Formula  Symmetry  Case  Theory  Offset of the empty surface band minimum below the bulk CBM [eV]  Mean in-plane tensile surface stress [N/m]
TeO2  C2/c  (100) surface, ending in O over Te  r2SCAN+rVV10  0.10  0.0